Task: estimate the r2SCAN shifted to the HSE06 gap result for magnesium cobalt hydride (I4mm).
Answer: calculated absorption onset energy minus bandgap 1.62 eV, optical absorption edge at 10 μm⁻¹ (direct transitions only) 2.71 eV, direct optical absorption coefficient α at λ = 589 nm 0.00 per μm and maximum theoretical PV efficiency for a 0.5-micrometer-thick absorber (direct absorption only) 2.8 %

Task: estimate the r2SCAN+rVV10 shifted to the HSE06 gap result for Rb2 S3 V1 (C2/m).
Answer: calculated absorption onset energy minus bandgap 0.15 eV, optical absorption edge at 10 μm⁻¹ (direct transitions only) 3.51 eV, direct optical absorption coefficient α at λ = 589 nm 0.00 per μm and maximum theoretical PV efficiency for a 0.5-micrometer-thick absorber (direct absorption only) 13.0 %

Task: estimate the r2SCAN+U+rVV10 shifted to the HSE06 gap result for Br8 Co2 Pd1 Rb1 (P-1).
Answer: calculated absorption onset energy minus bandgap 0.16 eV, optical absorption edge at 10 μm⁻¹ (direct transitions only) 1.71 eV, direct optical absorption coefficient α at λ = 589 nm 17 per μm and maximum theoretical PV efficiency for a 0.5-micrometer-thick absorber (direct absorption only) 26.9 %

Task: estimate the r2SCAN+rVV10 shifted to the HSE06 gap result for Ag2In2TeSe3 (C2).
Answer: calculated absorption onset energy minus bandgap 0.11 eV, optical absorption edge at 10 μm⁻¹ (direct transitions only) 2.25 eV, direct optical absorption coefficient α at λ = 589 nm 8.6 per μm and maximum theoretical PV efficiency for a 0.5-micrometer-thick absorber (direct absorption only) 27.9 %

Q: What does r2SCAN shifted to the HSE06 gap give for HgZn2PuO6 (P1)?
A: The calculated absorption onset energy minus bandgap is 0.10 eV, the optical absorption edge at 10 μm⁻¹ (direct transitions only) is 3.22 eV, the direct optical absorption coefficient α at λ = 589 nm is 0.00 per μm and the maximum theoretical PV efficiency for a 0.5-micrometer-thick absorber (direct absorption only) is 10.6 %.

Q: What does r2SCAN+rVV10 shifted to the HSE06 gap give for ordered K2.5Na0.5P (P63/mmc)?
A: The calculated absorption onset energy minus bandgap is 0.18 eV, the optical absorption edge at 10 μm⁻¹ (direct transitions only) is 1.70 eV, the direct optical absorption coefficient α at λ = 589 nm is 26 per μm and the maximum theoretical PV efficiency for a 0.5-micrometer-thick absorber (direct absorption only) is 21.0 %.

Q: What does r2SCAN shifted to the HSE06 gap give for LaCuTa2O7Br (P4/mmm)?
A: The calculated absorption onset energy minus bandgap is 0.06 eV, the optical absorption edge at 10 μm⁻¹ (direct transitions only) is 2.71 eV, the direct optical absorption coefficient α at λ = 589 nm is 0.00 per μm and the maximum theoretical PV efficiency for a 0.5-micrometer-thick absorber (direct absorption only) is 17.8 %.

Task: estimate the r2SCAN+rVV10 shifted to the HSE06 gap result for indium(I) bromide (I41/amd).
Answer: calculated absorption onset energy minus bandgap 0.51 eV, optical absorption edge at 10 μm⁻¹ (direct transitions only) 2.68 eV, direct optical absorption coefficient α at λ = 589 nm 3.7 per μm and maximum theoretical PV efficiency for a 0.5-micrometer-thick absorber (direct absorption only) 18.7 %

Task: estimate the r2SCAN+rVV10 shifted to the HSE06 gap result for Hg2Sb3Br (C2/c).
Answer: calculated absorption onset energy minus bandgap 0.30 eV, optical absorption edge at 10 μm⁻¹ (direct transitions only) 1.77 eV, direct optical absorption coefficient α at λ = 589 nm 22 per μm and maximum theoretical PV efficiency for a 0.5-micrometer-thick absorber (direct absorption only) 24.3 %

Q: What does r2SCAN shifted to the HSE06 gap give for Nb1 Pt2 Sc1 Sn2 (Pmn21)?
A: The calculated absorption onset energy minus bandgap is 0.68 eV, the optical absorption edge at 10 μm⁻¹ (direct transitions only) is 1.81 eV, the direct optical absorption coefficient α at λ = 589 nm is 37 per μm and the maximum theoretical PV efficiency for a 0.5-micrometer-thick absorber (direct absorption only) is 15.8 %.

Task: estimate the r2SCAN shifted to the HSE06 gap result for Cu1 Ga1 S1 Te1 (I212121).
Answer: calculated absorption onset energy minus bandgap 0.10 eV, optical absorption edge at 10 μm⁻¹ (direct transitions only) 2.37 eV, direct optical absorption coefficient α at λ = 589 nm 5.4 per μm and maximum theoretical PV efficiency for a 0.5-micrometer-thick absorber (direct absorption only) 30.4 %

Task: estimate the r2SCAN+U shifted to the HSE06 gap result for As2 Cs1 Mo1 O8 (P-1).
Answer: calculated absorption onset energy minus bandgap 0.06 eV, optical absorption edge at 10 μm⁻¹ (direct transitions only) 3.48 eV, direct optical absorption coefficient α at λ = 589 nm 3.1 per μm and maximum theoretical PV efficiency for a 0.5-micrometer-thick absorber (direct absorption only) 17.2 %

Q: What does r2SCAN+rVV10 shifted to the HSE06 gap give for C14H8ClCuN4 (P2/c)?
A: The calculated absorption onset energy minus bandgap is 0.36 eV, the optical absorption edge at 10 μm⁻¹ (direct transitions only) is 1.90 eV and the maximum theoretical PV efficiency for a 0.5-micrometer-thick absorber (direct absorption only) is 19.2 %.

Task: estimate the r2SCAN+rVV10 shifted to the HSE06 gap result for TlBa2DyS5 (Cmc21) (remark: 4f levels left out).
Answer: calculated absorption onset energy minus bandgap 0.04 eV, optical absorption edge at 10 μm⁻¹ (direct transitions only) 2.88 eV, direct optical absorption coefficient α at λ = 589 nm 3.8 per μm and maximum theoretical PV efficiency for a 0.5-micrometer-thick absorber (direct absorption only) 27.2 %

Task: estimate the r2SCAN shifted to the HSE06 gap result for LaRhTiO6 (C2).
Answer: calculated absorption onset energy minus bandgap 0.03 eV, optical absorption edge at 10 μm⁻¹ (direct transitions only) 1.85 eV, direct optical absorption coefficient α at λ = 589 nm 16 per μm and maximum theoretical PV efficiency for a 0.5-micrometer-thick absorber (direct absorption only) 24.4 %

Task: estimate the r2SCAN+U shifted to the HSE06 gap result for RbW3Cl9 (P-3).
Answer: calculated absorption onset energy minus bandgap 0.14 eV, optical absorption edge at 10 μm⁻¹ (direct transitions only) 2.26 eV, direct optical absorption coefficient α at λ = 589 nm 4.3 per μm and maximum theoretical PV efficiency for a 0.5-micrometer-thick absorber (direct absorption only) 26.0 %

Task: estimate the r2SCAN+rVV10 shifted to the HSE06 gap result for Br2 Cs1 K2 O1 Rb1 (I4mm).
Answer: calculated absorption onset energy minus bandgap 0.26 eV, optical absorption edge at 10 μm⁻¹ (direct transitions only) 4.76 eV, direct optical absorption coefficient α at λ = 589 nm 0.00 per μm and maximum theoretical PV efficiency for a 0.5-micrometer-thick absorber (direct absorption only) 10.1 %

Q: What does r2SCAN+U shifted to the HSE06 gap give for Cr1 O6 Ta1 Y1 (P-31c)?
A: The calculated absorption onset energy minus bandgap is 0.21 eV, the optical absorption edge at 10 μm⁻¹ (direct transitions only) is 2.72 eV, the direct optical absorption coefficient α at λ = 589 nm is 0.00 per μm and the maximum theoretical PV efficiency for a 0.5-micrometer-thick absorber (direct absorption only) is 11.8 %.

Q: What does r2SCAN+rVV10 shifted to the HSE06 gap give for CsNdHgTe3 (Cmcm) (remark: 4f levels left out)?
A: The calculated absorption onset energy minus bandgap is 0.18 eV, the optical absorption edge at 10 μm⁻¹ (direct transitions only) is 2.59 eV, the direct optical absorption coefficient α at λ = 589 nm is 3.3 per μm and the maximum theoretical PV efficiency for a 0.5-micrometer-thick absorber (direct absorption only) is 23.7 %.

Task: estimate the r2SCAN+U shifted to the HSE06 gap result for Cu1 Fe1 La1 O6 (P1).
Answer: calculated absorption onset energy minus bandgap 0.15 eV, optical absorption edge at 10 μm⁻¹ (direct transitions only) 2.55 eV, direct optical absorption coefficient α at λ = 589 nm 0.00 per μm and maximum theoretical PV efficiency for a 0.5-micrometer-thick absorber (direct absorption only) 14.1 %

Task: estimate the r2SCAN+rVV10 shifted to the HSE06 gap result for Ba1 Mg1 P2 Sr1 (Cmc21).
Answer: calculated absorption onset energy minus bandgap 0.30 eV, optical absorption edge at 10 μm⁻¹ (direct transitions only) 2.60 eV, direct optical absorption coefficient α at λ = 589 nm 1.8 per μm and maximum theoretical PV efficiency for a 0.5-micrometer-thick absorber (direct absorption only) 19.1 %

Q: What does r2SCAN+rVV10 shifted to the HSE06 gap give for Bi7 Cs3 Se12 (Cm)?
A: The calculated absorption onset energy minus bandgap is 0.44 eV, the optical absorption edge at 10 μm⁻¹ (direct transitions only) is 2.21 eV, the direct optical absorption coefficient α at λ = 589 nm is 6.5 per μm and the maximum theoretical PV efficiency for a 0.5-micrometer-thick absorber (direct absorption only) is 24.2 %.

Q: What does r2SCAN+rVV10 shifted to the HSE06 gap give for Ag3 Bi3 Se8 Zr1 (R-3m)?
A: The calculated absorption onset energy minus bandgap is 0.71 eV, the optical absorption edge at 10 μm⁻¹ (direct transitions only) is 1.83 eV, the direct optical absorption coefficient α at λ = 589 nm is 30 per μm and the maximum theoretical PV efficiency for a 0.5-micrometer-thick absorber (direct absorption only) is 14.3 %.

Task: estimate the r2SCAN shifted to the HSE06 gap result for Ca2 Mn1 P2 (Ibam).
Answer: calculated absorption onset energy minus bandgap 0.30 eV, optical absorption edge at 10 μm⁻¹ (direct transitions only) 2.42 eV, direct optical absorption coefficient α at λ = 589 nm 0.030 per μm and maximum theoretical PV efficiency for a 0.5-micrometer-thick absorber (direct absorption only) 15.2 %

Task: estimate the r2SCAN+rVV10 shifted to the HSE06 gap result for C6H10N2O4 (Ibam).
Answer: calculated absorption onset energy minus bandgap 0.11 eV, optical absorption edge at 10 μm⁻¹ (direct transitions only) 3.01 eV, direct optical absorption coefficient α at λ = 589 nm 0.00 per μm and maximum theoretical PV efficiency for a 0.5-micrometer-thick absorber (direct absorption only) 13.6 %

Task: estimate the r2SCAN shifted to the HSE06 gap result for Ag2 Ca1 Ge1 S4 (I222).
Answer: calculated absorption onset energy minus bandgap 1.45 eV, optical absorption edge at 10 μm⁻¹ (direct transitions only) 3.42 eV, direct optical absorption coefficient α at λ = 589 nm 0.21 per μm and maximum theoretical PV efficiency for a 0.5-micrometer-thick absorber (direct absorption only) 6.6 %

Task: estimate the r2SCAN+rVV10 shifted to the HSE06 gap result for Hg1 I3 Pu1 (P-1).
Answer: calculated absorption onset energy minus bandgap 0.04 eV, optical absorption edge at 10 μm⁻¹ (direct transitions only) 3.56 eV, direct optical absorption coefficient α at λ = 589 nm 3.6 per μm and maximum theoretical PV efficiency for a 0.5-micrometer-thick absorber (direct absorption only) 25.0 %

Task: estimate the r2SCAN+rVV10 shifted to the HSE06 gap result for Ag1 Au1 Br2 Cl4 Cs2 (I4/mmm).
Answer: calculated absorption onset energy minus bandgap 0.12 eV, optical absorption edge at 10 μm⁻¹ (direct transitions only) 1.18 eV, direct optical absorption coefficient α at λ = 589 nm 36 per μm and maximum theoretical PV efficiency for a 0.5-micrometer-thick absorber (direct absorption only) 28.2 %

Task: estimate the r2SCAN+rVV10 shifted to the HSE06 gap result for Li2 S1 Se3 Tl2 (C2).
Answer: calculated absorption onset energy minus bandgap 0.07 eV, optical absorption edge at 10 μm⁻¹ (direct transitions only) 2.46 eV, direct optical absorption coefficient α at λ = 589 nm 5.7 per μm and maximum theoretical PV efficiency for a 0.5-micrometer-thick absorber (direct absorption only) 26.4 %

Task: estimate the r2SCAN+rVV10 shifted to the HSE06 gap result for As2 Ba6 Br3 N1 (C2/m).
Answer: calculated absorption onset energy minus bandgap 0.13 eV, optical absorption edge at 10 μm⁻¹ (direct transitions only) 2.53 eV, direct optical absorption coefficient α at λ = 589 nm 4.8 per μm and maximum theoretical PV efficiency for a 0.5-micrometer-thick absorber (direct absorption only) 22.9 %

Task: estimate the r2SCAN shifted to the HSE06 gap result for Ac1 O6 Ra2 Ru1 (C2/m).
Answer: calculated absorption onset energy minus bandgap 0.51 eV, optical absorption edge at 10 μm⁻¹ (direct transitions only) 3.11 eV, direct optical absorption coefficient α at λ = 589 nm 0.00 per μm and maximum theoretical PV efficiency for a 0.5-micrometer-thick absorber (direct absorption only) 4.5 %

Task: estimate the r2SCAN shifted to the HSE06 gap result for P3 Rh1 Si3 (P21).
Answer: calculated absorption onset energy minus bandgap 0.31 eV, optical absorption edge at 10 μm⁻¹ (direct transitions only) 2.29 eV, direct optical absorption coefficient α at λ = 589 nm 1.2 per μm and maximum theoretical PV efficiency for a 0.5-micrometer-thick absorber (direct absorption only) 17.4 %